Calculated properties

0.5 ML O(3-fold hollow)/Mo(110)-(2×1), O atom (in C6H15O3Si; bonded to C and Si, and to Mo of the surface) of reacted Si(OEt)4 (split into C6H15O3Si (on Mo and O) and C2H5O (on Mo)), surface coverage 0.89 nm⁻² by PBEsol ΔSCF on r²SCAN+rVV10 geometries (remark: its lab check passed, but had no case like this; other products may be lower) => oxygen 1s electron binding energy below the Fermi level after calibration against a single experimental peak 532.79 eV
cyclo[CCHCHCHCH]* → cyclo[CCCHCHCH]* + H* on Al/Ni-terminated NiAl(110) by rev-vdW-DF2 => C-H bond length in the transition state (breaking bond) 1.69 Å, magnitude of the TS imaginary frequency with the slab atoms held fixed 724 cm-1, q<sub>Bader</sub>(ads) at the TS -1.49 e, zero-point energy correction to the forward activation energy -0.13 eV
freestanding (111)-oriented cubic Fm-3m ZrO<sub>2</sub> thin film with a thickness of 5 cation layers, at -1.5% biaxial strain, bare, held to its symmetry by PBEsol on r²SCAN+rVV10 geometries (remark: not checked against measurements; keeps its phase only while its symmetry is held) => surface energy σ (mean of both faces, relative to the equally strained crystal) 0.89 J/m², energy difference ΔE relative to the undeformed monoclinic (P21/c) bulk crystal 393.1 meV per cation, absolute difference in E<sub>vac</sub> between the top and bottom surfaces 0.00 eV
an extra F atom in amorphous Ta4N5, in one cell, at the highest saddle of the easiest endless path, with nearby atoms Ta 2.01, Ta 2.09, N 2.18, Ta 2.31 Å away by r2SCAN (remark: a learned potential made the glass) => imaginary vibrational frequency of F in the fixed host (lowest of three modes) 164 cm⁻¹, second-highest of the three vibrational frequencies of F in the frozen host 448 cm-1, highest of the three F vibrational frequencies with host atoms fixed 603 cm-1
β-Si<sub>3</sub>N<sub>4</sub> (space group P6<sub>3</sub>/m, hexagonal), Sb replacing N, charge +1, spin 1/2, on the N site with 3 Si at a mean 1.74 Å, about Cs symmetry, nucleus: Sb with 3 Si at 2.41 to 2.61 Å and 2 N at 2.69 Å, part of the defect and with the most spin by HSE06 (remark: this charge is never the stable one; the isotropic part lacks core polarization) => isotropic HFCC a<sub>iso</sub> of antimony-121 0.97 MHz, anisotropic ¹²¹Sb hyperfine constant b (A∥ = a + 2b) 366 MHz
monoclinic HfO<sub>2</sub> (space group P2<sub>1</sub>/c, monoclinic), interstitial H atom, ground-state structure at each charge state q by r2SCAN (remark: not checked against measurements) => (1−/1+) CTL above the VBM 3.24 eV, dε(+1/-1)/dP, referenced to the VBM 13 meV/GPa, pressure coefficient of the depth of the (+1/-1) charge transition level below the conduction band edge -8 meV/GPa
alpha-Al<sub>2</sub>O<sub>3</sub> (space group R-3c, rhombohedral), Ce replacing Al by HSE06 (remark: not checked against measurements) => luminescence band width at 300 K for capture of an electron by the defect with charge +1 0.80 eV
zinc-blende Ge<sub>0.5</sub>Si<sub>0.5</sub>, Cu replacing Si by DD-RSH-CAM (remark: a lower state may be missing; a charge may not be stable; a further charge may be stable; this method missed its lab check) => max. stable charge state q 1 e
amorphous phase of In-Ga-Zn-O with 4:2:3 cation stoichiometry, O atom (bonded to 1 In, 1 Ga and 2 Zn; 3.84 Å from the defect) at interstitial H (charge -1; as a hydroxyl; nearest metals Zn at 2.4 Å, Ga at 2.5 Å, Zn at 3.0 Å, In at 3.2 Å and Ga at 3.3 Å) by LAK on r²SCAN geometries (remark: such values missed their lab check; a learned potential made the glass; it may ionize in a larger cell; metals trap two of the electrons, and in HSE06 such forms are almost never as stable as charge +1; includes a lasting rearrangement of the glass) => ¹⁷O NMR quadrupolar coupling parameter C_Q 1.59 MHz
gas-phase oxidative addition RhCp + CH3OH → RhH(CH3O)Cp by ωB97X-D3(BJ) => O···H distance for the cleaved bond in the product 2.44 Å, Mayer bond index for the cleaved O-H bond in the product 0.00, newly formed Rh–O bond distance in the product 2.02 Å, BO_Mayer(Rh–O) of the new bond in the product 0.60, newly formed Rh–H bond distance in the product 1.54 Å, BO_Mayer(Rh–H) of the new bond in the product 0.90
H-terminated Si<sub>0.75</sub>Ge<sub>0.25</sub>(001)-(2×1) at the in-plane lattice parameter of Si (−1.0% strain), reaction GeH4(g) + H* → GeH3* + H2(g) (exchange with a surface group; the molecule's Ge atom gives one of its own H atoms to the leaving group, and takes the surface's) at a surface Si atom, 2.36 nm² surface cell by rev-vdW-DF2//r²SCAN+rVV10 (remark: not checked against measurements; one random arrangement of the alloy; other bonds change too) => E<sub>rxn</sub> (separated products vs. separated reactants) -0.34 eV, reaction energy to the adsorbed product state, referenced to the separated reactants, before desorption -0.38 eV, energy cost of desorbing the gaseous product from the surface 0.04 eV
amorphous phase of In-Ga-Zn-O with 2:2:1 cation stoichiometry, Ga atom (with a share of the trapped electrons; neighbours O at 1.84, 1.92 and 2.02 Å; nearest metal In at 2.64 Å; 3.41 Å from the defect) at interstitial H (charge -1; as a hydroxyl; nearest metals Ga at 2.7 Å, In at 2.7 Å, In at 2.8 Å, In at 2.9 Å and In at 3.1 Å) by r2SCAN (remark: not checked against measurements; a learned potential made the glass; metals trap two of the electrons, and in HSE06 such forms are almost never as stable as charge +1; without the cell's charged background, about 0.2 eV higher per unit of positive charge; with the core hole its sign may differ) => initial-state contribution to the Ga 1s binding energy shift from the average over Ga atoms in the defect-free film -0.05 eV, Ga 1s binding energy shift in the initial-state approximation, relative to the same atom without the defect 0.17 eV
single gas-phase pair of neutral Ir and Pt atoms, lowest electronic state found, relative to the separated-atom limit by scalar-relativistic PBE0 (remark: not checked against measurements) => interaction energy at a separation of 1 Å 317.0 eV
bare Mo(110) versus amorphous Si<sub>3</sub>N<sub>4</sub> with 4.3 NH<sub>2</sub> and 4.3 NH per nm², initial uptake of bis(tert-butylimido)bis(dimethylamido)molybdenum after the inhibitor acetylacetone (enol) (100 Pa; a full layer wherever it stays), 10 Pa precursor partial pressure by transition-state theory on r²SCAN+rVV10 (no better than guessing on published processes) (remark: this method missed its lab check on sticking probabilities; first steps on ideal surfaces, not a film's selectivity; one patch of a glass that a learned potential made; the slab has a lower form; this approach missed its lab check on selectivity; uptake on Mo(110) may be too low) => log10 of the uptake rate ratio of Mo(110) to Si<sub>3</sub>N<sub>4</sub> at 150 °C -48.7, log10 of the uptake rate ratio of Mo(110) to Si<sub>3</sub>N<sub>4</sub> at 250 °C -39.6, log10 of the uptake rate ratio of Mo(110) to Si<sub>3</sub>N<sub>4</sub> at 350 °C -33.4
amorphous InGaZnO4 (cooled at 3 K/ps), O atom (bonded to 3 Ga; 3.84 Å from the defect) at interstitial H (charge -1; as H on metal; nearest metals In at 1.7 Å, Zn at 2.5 Å, Ga at 2.7 Å, Ga at 2.7 Å and Ga at 3.6 Å) by r2SCAN (remark: such values missed their lab check; a learned potential made the glass; usually not the lowest form at this charge; includes a lasting rearrangement of the glass) => ¹⁷O NMR quadrupolar coupling parameter C_Q 3.46 MHz, quadrupolar asymmetry 0.60
elementary step CH<sub>2</sub>N* + * → HCN* + H* on NbSi<sub>2</sub>(10-12) with Si termination by r²SCAN+rVV10//rev-vdW-DF2 (remark: not checked against measurements; the surface itself rearranges) => reaction energy with each species adsorbed separately -0.01 eV